* (0 0 1)-oriented c-sodium thioantimonate surface, film 14.2 angstroms in thickness: DFT (LDA) (remark: doubtful: it includes the strain energy of another functional's geometry) surface energy 0.42 J/m²